First-principles data

* pristine GaAs(110), surface As atom (bonded to 3 Ga, and to Al of the adsorbate; 0.2 Å below the adsorbate-free surface's top heavy atom) beside intact adsorbed AlMe2Cl, 0.74 nm⁻² coverage: r2SCAN ΔSCF on r2SCAN+rVV10 geometries (remark: its lab check passed, but had no case like this; its calibration, in a metal, may not carry over) core-level As 3d5/2 binding energy (from the vacuum level of the adsorbate-free surface, calibrated to one measured line) 45.88 eV